DFT results

Compound  Symmetry  Case  Theory  Size of cubic forces relative to harmonic forces in per cent for classical thermal motion  Percentage contribution of four-phonon processes to the scattering of heat-carrying phonons  Wave-like tunneling share of κL in percent
Na3Cd2SbO6  C2/m  at 300 K  r2SCAN  18  14  7
orthorhombic Ba2ZnSe3  Pnma, No. 62  temp. 300 K  r²SCAN+rVV10  21  6  10